[PET-OMat-S (machine-learned potential)] ScNi6C2TeS (#6) (remark: doubtful: the cell and its end members may not have kept one structure): energy of mixing from ScNi6C2Te2 and ScNi6C2S2 in the Pm structure = 8.263 meV/atom